{"compound": "amorphous In-Zn-O with In:Zn = 1:5", "system": "Zn atom (with a share of the trapped electrons; neighbours O at 1.93, 2.05 and 2.25 Å; nearest metal Zn at 2.44 Å; 1.53 Å from the defect) at an O vacancy (charge 0; the missing O was bonded to 1 In and 3 Zn; nearest metals Zn at 1.5 Å, Zn at 2.0 Å, Zn at 2.4 Å, In at 2.5 Å and Zn at 3.1 Å)", "method": "HSE06 on r2SCAN geometries", "remark": "such values missed their lab check; a learned potential made the glass; the sign means little, as η is near 1", "⁶⁷Zn quadrupolar coupling constant C_Q [MHz]": 24.3, "electric field gradient asymmetry parameter": 0.99}
{"compound": "amorphous Ga-Zn-O with Ga:Zn = 1:1", "system": "Zn atom (bonded to 4 O; 2.23 Å from the defect) at interstitial H (charge -1; as a hydroxyl; nearest metals Zn at 2.2 Å, Ga at 2.5 Å, Zn at 2.5 Å, Zn at 2.7 Å and Ga at 3.0 Å)", "method": "LAK on r2SCAN geometries", "remark": "such values missed their lab check; a learned potential made the glass; metals trap two of the electrons", "⁶⁷Zn quadrupolar coupling constant C_Q [MHz]": 19.0}
{"compound": "amorphous Ga-Zn-O with Ga:Zn = 1:2", "system": "Zn atom (bonded to 4 O at 1.91 to 2.01 Å), melt-quench model no. 3, without defects", "method": "HSE06 on r2SCAN geometries", "remark": "such values missed their lab check; a learned potential made the glass", "⁶⁷Zn quadrupolar coupling constant C_Q [MHz]": 13.4}
{"compound": "amorphous Ga-Zn-O with Ga:Zn = 1:5", "system": "Zn atom (bonded to 4 O; 3.33 Å from the defect) at interstitial H (charge +1; as a hydroxyl; nearest metals Zn at 2.3 Å, Zn at 2.3 Å, Zn at 2.5 Å, Zn at 2.6 Å and Zn at 2.6 Å)", "method": "HSE06 on r2SCAN geometries", "remark": "such values missed their lab check; a learned potential made the glass", "⁶⁷Zn quadrupolar coupling constant C_Q [MHz]": 24.4}